Calculated properties

atomic C overlayer on Si-terminated RhSi(011) in the MnP structure, with axes b < a < c, 1.58 nm² cell | RPBE//rev-vdW-DF2 (remark: not checked against measurements; the surface itself rearranges; at best metastable in rev-vdW-DF2) | average formation energy per adsorbate at a coverage of 10.7 nm⁻², relative to gas-phase CH4 and H2 3.31 eV
layer of adsorbed cyclopentadienyl (Cp) on the Al-terminated (110) surface of Al3Ta, 1.4 nm² cell | r2SCAN+rVV10//rev-vdW-DF2 (remark: not checked against measurements) | average formation energy per adsorbate at a coverage of 0.7 nm⁻², relative to gas-phase CH4 and H2 5.67 eV | average formation energy per adsorbate at a coverage of 1.4 nm⁻², relative to gas-phase CH4 and H2 5.70 eV | average formation energy per adsorbate at a coverage of 2.2 nm⁻², relative to gas-phase CH4 and H2 5.78 eV | average formation energy per adsorbate at a coverage of 2.9 nm⁻², relative to gas-phase CH4 and H2 5.90 eV | average formation energy per adsorbate at a coverage of 3.6 nm⁻², relative to gas-phase CH4 and H2 6.03 eV | average formation energy per adsorbate at a coverage of 4.3 nm⁻², relative to gas-phase CH4 and H2 6.21 eV
OH(ads) layer on ZrSi2(021) (Si-term., c < a < b), 0.92 nm² cell | optB88-vdW//rev-vdW-DF2 (remark: not checked against measurements; the surface itself rearranges; may be far too high, as forms that rebuild the surface were set aside) | average formation energy per adsorbate at a coverage of 15.3 nm⁻², relative to gas-phase H2O and H2 -1.21 eV | average formation energy per adsorbate at a coverage of 19.7 nm⁻², relative to gas-phase H2O and H2 -1.03 eV
Mo3Si(110)-Si surface carrying an atomic H adlayer, 1.35 nm² cell | r2SCAN+rVV10//rev-vdW-DF2 (remark: not checked against measurements) | adsorbate formation energy averaged over the layer, 0.7 nm⁻², with the chemical potential set by H2(g) -0.08 eV | adsorbate formation energy averaged over the layer, 14.8 nm⁻², with the chemical potential set by H2(g) -0.17 eV | adsorbate formation energy averaged over the layer, 17.7 nm⁻², with the chemical potential set by H2(g) -0.18 eV
an adlayer of SiF on Ni/Si-terminated NiSi(111), 1.16 nm² cell | RPBE//rev-vdW-DF2 (remark: not checked against measurements; lies above a mixture of thinner and denser layers in rev-vdW-DF2) | adsorbate formation energy, averaged over all adsorbates at 5.2/nm², with respect to HF(g), SiH4(g) and H2(g) -1.16 eV
OH* on Ir(211), 1.09 nm² cell | r2SCAN+rVV10//rev-vdW-DF2 (remark: at best metastable in rev-vdW-DF2; lies above a mixture of thinner and denser layers in rev-vdW-DF2) | average formation energy per adsorbate at a coverage of 7.3 nm⁻², relative to gas-phase H2O and H2 -0.41 eV | average formation energy per adsorbate at a coverage of 9.1 nm⁻², relative to gas-phase H2O and H2 -0.37 eV
surface-bound N(CH3)2 on the mixed Al/Sc-terminated (111) plane of Al3Sc, 1.16 nm² cell | r2SCAN+rVV10//rev-vdW-DF2 (remark: not checked against measurements; the surface itself rearranges; at best metastable in rev-vdW-DF2; may be far too high, as forms that rebuild the surface were set aside) | adsorbate formation energy, averaged over all adsorbates at 6.9/nm², with respect to CH4(g), NH3(g) and H2(g) 2.07 eV
an adlayer of EtCp on Al/Ni-terminated NiAl(110), 1.64 nm² cell | optB88-vdW//rev-vdW-DF2 (remark: not checked against measurements) | average formation energy per adsorbate at a coverage of 0.6 nm⁻², relative to gas-phase CH4 and H2 6.52 eV | average formation energy per adsorbate at a coverage of 1.2 nm⁻², relative to gas-phase CH4 and H2 6.57 eV | average formation energy per adsorbate at a coverage of 1.8 nm⁻², relative to gas-phase CH4 and H2 6.49 eV | average formation energy per adsorbate at a coverage of 2.4 nm⁻², relative to gas-phase CH4 and H2 6.54 eV | average formation energy per adsorbate at a coverage of 4.3 nm⁻², relative to gas-phase CH4 and H2 6.71 eV
F/γ-TiAl(110) (Al-terminated), 1.37 nm² cell | RPBE//rev-vdW-DF2 (remark: not checked against measurements; lies above a mixture of thinner and denser layers in rev-vdW-DF2) | adsorbate formation energy averaged over the layer, 4.4 nm⁻², with the chemical potential set by F2(g) -4.02 eV
homoepitaxial Mo adatom layer on Mo(110), 1.12 nm² cell | optB88-vdW//rev-vdW-DF2 (remark: not checked against measurements; lies above a mixture of thinner and denser layers in rev-vdW-DF2) | mean formation energy per adsorbate at 3.6 per nm², against Mo(s) 0.64 eV | mean formation energy per adsorbate at 5.3 per nm², against Mo(s) 0.58 eV | mean formation energy per adsorbate at 7.1 per nm², against Mo(s) 0.41 eV | mean formation energy per adsorbate at 8.9 per nm², against Mo(s) 0.37 eV | mean formation energy per adsorbate at 10.7 per nm², against Mo(s) 0.24 eV | mean formation energy per adsorbate at 12.5 per nm², against Mo(s) 0.16 eV
an adlayer of atomic Si on Rh(111), 1.01 nm² cell | r2SCAN+rVV10//rev-vdW-DF2 (remark: the slab's lower magnetic state isn't used) | average formation energy per adsorbate at a coverage of 13.9 nm⁻², relative to gas-phase SiH4 and H2 -1.09 eV | average formation energy per adsorbate at a coverage of 15.9 nm⁻², relative to gas-phase SiH4 and H2 -0.97 eV
an adlayer of CN on Si-terminated hexagonal MoSi2(10-11), 1.07 nm² cell | optB88-vdW//rev-vdW-DF2 (remark: not checked against measurements; the surface itself rearranges; may be far too high, as forms that rebuild the surface were set aside) | adsorbate formation energy, averaged over all adsorbates at 14.1/nm², with respect to CH4(g), NH3(g) and H2(g) 2.57 eV
TaSi2(10-12)-Si surface carrying an atomic N adlayer, 1.53 nm² cell | RPBE//rev-vdW-DF2 (remark: not checked against measurements; the surface itself rearranges) | adsorbate formation energy averaged over the layer, 3.9 nm⁻², with the chemical potential set by N2(g) -0.66 eV | adsorbate formation energy averaged over the layer, 5.9 nm⁻², with the chemical potential set by N2(g) -0.53 eV | adsorbate formation energy averaged over the layer, 7.9 nm⁻², with the chemical potential set by N2(g) -0.52 eV | adsorbate formation energy averaged over the layer, 9.8 nm⁻², with the chemical potential set by N2(g) -0.48 eV | adsorbate formation energy averaged over the layer, 15.7 nm⁻², with the chemical potential set by N2(g) -0.33 eV
CH3O* on Ru(0001), 1.02 nm² cell | RPBE//rev-vdW-DF2 | adsorbate formation energy, averaged over all adsorbates at 8.8/nm², with respect to CH4(g), H2O(g) and H2(g) 1.71 eV | adsorbate formation energy, averaged over all adsorbates at 9.8/nm², with respect to CH4(g), H2O(g) and H2(g) 1.91 eV | adsorbate formation energy, averaged over all adsorbates at 10.8/nm², with respect to CH4(g), H2O(g) and H2(g) 2.12 eV | adsorbate formation energy, averaged over all adsorbates at 11.8/nm², with respect to CH4(g), H2O(g) and H2(g) 2.30 eV
PtSi(011) (axes b < a < c), Si-terminated, with an atomic Pt adlayer, 1.58 nm² cell | rev-vdW-DF2 (remark: not checked against measurements; the surface itself rearranges; at best metastable in rev-vdW-DF2; may be far too high, as forms that rebuild the surface were set aside) | mean formation energy per adsorbate at 12.7 per nm², against Pt(s) -0.08 eV
an adlayer of NH on Hf/N-terminated HfN(100), 1.03 nm² cell | RPBE//rev-vdW-DF2 (remark: not checked against measurements; the program warned about an electronic state) | average formation energy per adsorbate at a coverage of 1.0 nm⁻², relative to gas-phase NH3 and H2 0.00 eV
an adlayer of Cp on Si-terminated NbSi2(10-12), 2.05 nm² cell | optB88-vdW//rev-vdW-DF2 (remark: not checked against measurements; lies above a mixture of thinner and denser layers in rev-vdW-DF2) | average formation energy per adsorbate at a coverage of 4.9 nm⁻², relative to gas-phase CH4 and H2 5.83 eV
RuAl(100)-Al surface carrying an atomic H adlayer, 1.07 nm² cell | rev-vdW-DF2 (remark: not checked against measurements) | adsorbate formation energy averaged over the layer, 0.9 nm⁻², with the chemical potential set by H2(g) -0.19 eV | adsorbate formation energy averaged over the layer, 13.0 nm⁻², with the chemical potential set by H2(g) -0.22 eV | adsorbate formation energy averaged over the layer, 16.7 nm⁻², with the chemical potential set by H2(g) -0.22 eV | adsorbate formation energy averaged over the layer, 20.5 nm⁻², with the chemical potential set by H2(g) -0.22 eV | adsorbate formation energy averaged over the layer, 22.3 nm⁻², with the chemical potential set by H2(g) -0.21 eV | adsorbate formation energy averaged over the layer, 23.3 nm⁻², with the chemical potential set by H2(g) -0.19 eV
atomic O adlayer on Si-terminated HfSi(210) (b < c < a), 1.07 nm² cell | RPBE//rev-vdW-DF2 (remark: not checked against measurements) | adsorbate formation energy averaged over the layer, 13.1 nm⁻², with the chemical potential set by O2(g) -3.45 eV | adsorbate formation energy averaged over the layer, 15.0 nm⁻², with the chemical potential set by O2(g) -3.40 eV
an adlayer of CH3O on Si/Ti-terminated C54-TiSi2(131) (axes a < b < c), 1.11 nm² cell | rev-vdW-DF2 (remark: not checked against measurements; the surface itself rearranges; at best metastable in rev-vdW-DF2; may be far too high, as forms that rebuild the surface were set aside) | adsorbate formation energy, averaged over all adsorbates at 12.7/nm², with respect to CH4(g), H2O(g) and H2(g) 0.71 eV | adsorbate formation energy, averaged over all adsorbates at 13.6/nm², with respect to CH4(g), H2O(g) and H2(g) 0.95 eV
CN* on Ni(111), 0.85 nm² cell | optB88-vdW//rev-vdW-DF2 (remark: not checked against measurements; the surface itself rearranges; at best metastable in rev-vdW-DF2) | adsorbate formation energy, averaged over all adsorbates at 10.6/nm², with respect to CH4(g), NH3(g) and H2(g) 2.79 eV
an adlayer of N(CH3)2 on Al-terminated θ-CuAl2(001), 1.46 nm² cell | r2SCAN+rVV10//rev-vdW-DF2 (remark: not checked against measurements; the surface itself rearranges; may be far too high, as forms that rebuild the surface were set aside) | adsorbate formation energy, averaged over all adsorbates at 6.8/nm², with respect to CH4(g), NH3(g) and H2(g) 1.88 eV
NH2* on Pt(111), 1.29 nm² cell | optB88-vdW//rev-vdW-DF2 (remark: the surface itself rearranges) | average formation energy per adsorbate at a coverage of 7.8 nm⁻², relative to gas-phase NH3 and H2 0.21 eV
adsorbed SiCl on the Si-terminated (112) surface of tetragonal WSi2, 1.24 nm² cell | RPBE//rev-vdW-DF2 (remark: not checked against measurements; the surface itself rearranges; at best metastable in rev-vdW-DF2) | adsorbate formation energy, averaged over all adsorbates at 9.6/nm², with respect to SiH4(g), HCl(g) and H2(g) -0.40 eV
N adlayer on CsCl-type RuSi (110) with a mixed Ru–Si termination, 0.97 nm² cell | r2SCAN+rVV10//rev-vdW-DF2 (remark: not checked against measurements; lies above a mixture of thinner and denser layers in rev-vdW-DF2) | adsorbate formation energy averaged over the layer, 4.1 nm⁻², with the chemical potential set by N2(g) -0.08 eV
IrSi(011) (axes b < a < c), Si-terminated, with an atomic Ir adlayer, 1.57 nm² cell | r2SCAN+rVV10//rev-vdW-DF2 (remark: not checked against measurements; the surface itself rearranges; lies above a mixture of thinner and denser layers in rev-vdW-DF2) | mean formation energy per adsorbate at 2.5 per nm², against Ir(s) 1.15 eV | mean formation energy per adsorbate at 5.1 per nm², against Ir(s) 1.05 eV | mean formation energy per adsorbate at 7.6 per nm², against Ir(s) 0.94 eV
adlayer of acac on Si-terminated NiSi2(111), 1.54 nm² cell, acac: acetylacetonate | RPBE//rev-vdW-DF2 (remark: not checked against measurements; lies above a mixture of thinner and denser layers in rev-vdW-DF2) | adsorbate formation energy, averaged over all adsorbates at 3.3/nm², with respect to CH4(g), H2O(g) and H2(g) 6.49 eV
an adlayer of atomic C on Sc/Si-terminated ScSi(010) (axes c < a < b), 1.16 nm² cell | rev-vdW-DF2 (remark: not checked against measurements) | average formation energy per adsorbate at a coverage of 0.9 nm⁻², relative to gas-phase CH4 and H2 2.24 eV
adlayer of WCp on W(110), 1.78 nm² cell | r2SCAN+rVV10//rev-vdW-DF2 (remark: not checked against measurements; lies above a mixture of thinner and denser layers in rev-vdW-DF2) | mean energy of formation per adsorbate from W(s), CH4(g) and H2(g) at 1.1 per nm² 5.01 eV